Calculations on C1 Ga1 Ta2 (R-3m) with r²SCAN yield a formation enthalpy of -0.49 eV/atom.

With PBEsol, we obtain for O6 Pt1 Sr2 Ti1 (I4/m) (remark: without LO-TO splitting) an ω_max(Γ) of 797 cm-1.

With HSE06, we obtain for Ca6 Cd2 N1 (Fm-3m) (biaxial ε_∥ = +1%, (111) plane) a calculated bandgap energy of 0.00 eV.

Calculations on Mn5Ru (Amm2) with r2SCAN+rVV10 yield a formation enthalpy of 0.37 eV/atom.

With HSE06, we obtain for C1 N2 Nb2 W2 (P1) (remark: doubtful: it includes the strain energy of another functional's geometry) a ΔE relative to the Imm2 configuration of -19.94 meV atom⁻¹.

With AM05, we obtain for In3 Sc4 Te1 (Cmmm) a density of states within about 0.2 eV of the Fermi energy of 0.700 states/eV per atom.

With PBEsol, we obtain for Ag1 Cu7 (P-6m2) a mean atomic volume of 13.3 Å3/atom.

With optB88-vdW, we obtain for Cu2 Ge1 P1 Sc1 (I4mm) (remark: doubtful: it includes the strain energy of another functional's geometry) a formation enthalpy of -0.41 eV/atom.